Simulation summary

At the ωB97X-D3(BJ) level, gaseous AsMe2(OSiMe3)⁻ (doublet, in loosely held pieces, anion of: dimethyl(trimethylsiloxy)arsine) (remark: the ion is at best metastable) shows a shortest d(As–C) of 1.963 Å and an As-O internuclear distance of 2.603 Å.